First-principles data

| formula | symmetry | system | functional | energy released on atomic relaxation [eV] | mean nearest-neighbour distance between island atoms [angstrom] | average height above the clean terrace [angstrom] |
|---|---|---|---|---|---|---|
| Ti | P6_3/mmc, no. 194 | 2D triangular Ti_10 cluster adsorbed on the (0001) facet, unreconstructed, monolayer-high, unfaulted stacking, 6×6 supercell, A-type step edges (square microfacets) | DFT (PBEsol) | 1.51 | 2.822 | 2.21 |